First-principles data

DFT (PBEsol) gives the W solute atom at the (0001) surface of elemental ruthenium (Ru) (space group P63/mmc, #194) (dense-packed B step with triangular microfacets, non-reconstructed (01-19) vicinal with an A-B-A-B step sequence and 10.5 Å mean step spacing, W_Ru substitution at the step edge, one every 8.1 Å of step) (remark: converged only to about 0.04 eV) a work function change relative to the clean surface of -0.02 eV.

DFT (PBEsol) gives the solute Ag on the (111) surface of Rh (space group Fm-3m) (unreconstructed, with the B step (close-packed, with a triangular microfacet), on the vicinal (332) surface with terraces 12.3 Å wide, one Ag per 8.0 Å of step, with Ag in place of a step-edge Rh atom) (remark: converged only to about 0.04 eV) a work function change relative to the clean surface of 0.00 eV.

DFT (PBEsol) predicts that the Ag solute atom at the (111) surface of cobalt metal (Co) (space group Fm-3m, #225) (Ag substituting for an edge Co atom of the close-packed B-type step (triangular microfacet) on unreconstructed vicinal (332), terrace width 11.3 Å, one Ag per 7.3 Å of step) (remark: converged only to about 0.04 eV) has a work function change relative to the clean surface of -0.04 eV.